{"compound": "interstitial H in amorphous In-Sn oxide (In:Sn = 5:1)", "system": "charge -1, as a hydroxyl whose O is bonded to In at 2.13 Å, In at 2.14 Å, with the next O 1.81 Å from H", "method": "DFT-r2SCAN", "remark": "a learned potential made the glass; this method's wavenumbers just missed their lab check", "harmonic ν(O-H) [cm^-1]": 3481, "R_O-H [Å]": 0.974, "Q_B(H) [e]": 0.59}
{"compound": "wurtzite AlN", "space_group": "P63mc", "system": "B on Al's site next to interstitial N, charge 0, spin 1/2, about Cs symmetry, nucleus: N with 1 N at 1.36 Å, 1 B at 1.51 Å and 3 Al at 2.07 to 2.29 Å, part of the defect and with the most spin", "method": "r²SCAN on HSE06 geometries", "¹⁴N NQCC [MHz]": -4.79, "site spin magnetisation (Voronoi-cell integration) [electrons]": 0.572}
{"compound": "beryllium-doped GaAlAs₂ (P-4m2) containing 6.8×10²⁰ cm⁻³ of substitutional Be_Al (6.25% of that sublattice)", "system": "ordered alloy, periodic array of neutral dopants, at the undoped r2SCAN lattice, no spin-orbit coupling", "method": "DFT-r2SCAN", "remark": "not checked against measurements", "doped-to-undoped band velocity ratio at the Fermi surface, corrected for supercell band folding": 1, "spectral weight retained by the unfolded band at E_F [%]": 98, "contribution of beryllium orbitals to the band on the Fermi surface (FS) [%]": 0.8, "replaced-atom character of the undoped band at the Fermi surface [%]": 0.5}
{"compound": "elementary step cyclo[C(CH₃)(SiI₃)CHCHCHCH]* → cyclo[C(CH₃)(SiI₂)CHCHCHCH]* + I* on Si-terminated HfSi (210), axes b < c < a", "method": "harmonic transition-state theory on r²SCAN+rVV10//rev-vdW-DF2", "remark": "the same calculation in rev-vdW-DF2 missed its lab check on barriers; the barrier may be too low, as DFT didn't follow the whole path; it probably has a faster way to split", "log10 of the reverse rate coefficient in s⁻¹ per surface site at 300 °C, for unit coverages of the reacting species": -2.6, "log10 of the probability of reaction per surface impingement from the gas at 300 °C": 0.0}
{"compound": "3C-silicon carbide", "space_group": "F4̄3m", "system": "V_{Si}-N_{C}, 3C polytype, charge -1, spin 1, about C3v symmetry", "method": "DFT-HSE06", "remark": "such values missed their lab check; not corrected for spin contamination", "ZFS parameter D (spin-spin only) [MHz]": 1963, "magnitude of the spin-spin contribution to the fine-structure parameter E [MHz]": 0.00}
{"compound": "hydroxylated rutile SnO2(110), with 4.7 terminal OH and 4.7 bridging OH per nm²", "system": "reaction O-InCl2* + H2O → O-InCl(OH)* + HCl (co-reactant's ligand exchange; following O-H* + InCl3 → O-InCl2* + HCl; the grafted In is bonded to one O and one OH of the surface), 1.29 nm² cell", "method": "transition-state theory on RPBE//r²SCAN+rVV10", "remark": "r2SCAN+rVV10 missed its lab check on barriers; sensitive to the slab's thickness", "log₁₀ of the first-order rate constant for reaction from the adsorbed state, in s⁻¹, at 300 °C": 3.9, "log₁₀ of the first-order rate constant for reaction from the adsorbed state, in s⁻¹, at 400 °C": 5.2}
{"compound": "gallium zinc oxide (amorphous, 1 Ga per 1 Zn)", "system": "O atom (bonded to 2 Ga and 1 Zn; 2.41 Å from the defect) at interstitial H (charge -1; as a hydroxyl; nearest metals Zn at 2.4 Å, Zn at 2.5 Å, Ga at 2.6 Å, Ga at 2.8 Å and Zn at 3.0 Å)", "method": "DFT-r2SCAN", "remark": "not checked against measurements; a learned potential made the glass; metals trap two of the electrons; includes a lasting rearrangement of the glass; without the cell's charged background, about 0.2 eV higher per unit of positive charge; with the core hole its sign may differ", "O 1s BE shift (initial state only) vs. mean O BE of the defect-free film [eV]": -0.42, "initial-state contribution to the O 1s binding energy shift, referenced to the same atom with no defect present [eV]": 0.09}
{"compound": "Co(0001) (clean surface)", "system": "ordered monolayer of the sulfonic acid C6H6O3S (R-SO3H → RSO3* + ½ H2, R = phenyl), 3.17 molecules per nm², 1 per cell", "method": "rev-vdW-DF2", "remark": "this kind of calculation missed its lab check; such changes were mostly too negative", "coating-induced work function change [eV]": -0.60}
{"compound": "MgZnO₂ in space group Pmc2₁ doped to 2.6×10²¹ cm⁻³ with Nb on the Zn sublattice (12.5% of sites)", "system": "ordered alloy, periodic array of neutral dopants, at the undoped r2SCAN lattice, site symmetry m, no spin-orbit coupling", "method": "DFT-r2SCAN", "remark": "not checked against measurements; the host is distorted throughout the cell; another form is close in energy, and other methods may prefer it", "computed mean position of the second-lowest majority-spin-channel impurity band within the gap with respect to the valence-band top [eV]": 3.30, "computed lowest energy of the second-lowest majority-spin impurity band in the forbidden gap, measured from the valence-band maximum [eV]": 3.27, "computed top of the second-lowest in-gap impurity band (majority spin) vs. VBM [eV]": 3.33, "fractional occupancy of the second-lowest impurity band in the band gap, majority spin [%]": 100, "Nb projection of the second majority-spin impurity band up from the bottom of the gap [%]": 80, "weight of the second-lowest majority-spin in-gap impurity band on the atoms neighboring Nb [%]": 12}
{"compound": "reaction NiH(tmeda)Cl* → Ni(tmeda)Cl* + H* on Ni(111)", "system": "tmeda: tetramethylethylenediamine", "method": "RPBE//rev-vdW-DF2", "remark": "this method puts whole depositions too far uphill", "energy change of the surface reaction, each species adsorbed on its own [eV]": -0.04}
{"compound": "HCOOH adsorbed on Ru(10-15) precovered with 2.2 tmm per nm²", "system": "1.35 nm² cell, tmm: trimethylenemethane", "method": "rev-vdW-DF2", "remark": "the layer rearranges into a lower form than its reference; an adsorbed state may be short-lived; the search may have missed a lower arrangement of the layer", "shortest O–Ru bond length between adsorbate and surface [Å]": 2.01, "shortest C–Ru bond length between adsorbate and surface [Å]": 2.11, "maximum O–C bond distance in the adsorbate [Å]": 1.44, "C–H bond distance in the adsorbate [Å]": 1.10, "O–H bond distance in the adsorbate [Å]": 0.99}
{"compound": "product adduct in the gas-phase ligand-exchange reaction of InF₃ with SiH₂Cl₂ to give InHF₂ and SiHCl₂F", "system": "singlet", "method": "ωB97X-D3(BJ)", "Si-F bond distance (bond that forms during the reaction) [Å]": 1.63, "Mayer bond order of the Si–F bond formed in the reaction": 0.92}
{"compound": "orthorhombic HfO₂ (space group Pbca, antipolar)", "system": "clamped to the polar phase's (101) plane at +3% biaxial strain, in its own lowest orientation", "method": "r²SCAN+rVV10", "effective coordination number of Hf": 6.8, "average bond length l_av of Hf [Å]": 2.146, "effective coordination number of O": 3.4, "average bond length l_av of O [Å]": 2.145}
{"compound": "amorphous In-Ga-Zn-O (In:Ga:Zn = 5:1:3)", "system": "O atom (bonded to 2 In and 2 Zn at 1.99 to 2.28 Å), defect-free, quenched sample 5", "method": "r²SCAN with semicore states", "remark": "such values missed their lab check; a learned potential made the glass", "C_Q(¹⁷O) [MHz]": -1.56}
{"compound": "beta-gallium oxide", "system": "Zn_{Ga}-Sn_{Ga}, in its lowest form at each charge", "method": "HSEsol", "remark": "the pair may not be bound; its two charges lie on unlike sites or axes; not checked against measurements", "charge-state transition level (2+/+) referenced to the VBM [eV]": 0.29, "rate of change with pressure of E_T − E_V for the (+2/+1) level [meV/GPa]": -15, "d(E_C − E_T)/dp, +2/+1 level [meV/GPa]": 59}
{"compound": "short-circuited Ru(0001)/Hf₀.₅Zr₀.₅O₂(111)/Ru(0001) capacitor with a polar Pca2_1 film", "system": "6 cation planes thick, ordered alloy, hcp Ru strained to fit the film, abrupt single-domain model, polarization counted from cubic fluorite, with Mo in place of the metal of the electrode's first plane at its top interface, polarized away from the top interface, at the interface that the polarization points toward", "method": "r²SCAN+rVV10", "remark": "not checked against measurements", "interface distance d from the film's terminal cations to the electrode's first atomic layer [Å]": 2.76, "buckling of the first electrode layer [Å]": 0.16, "area-normalized Bader charge of the adjacent half-electrode [e/nm²]": -0.83, "Bader atomic charge averaged over the film's outermost O atoms [e]": -1.27, "max. height of film O above the film's terminating cation layer [Å]": 0.76}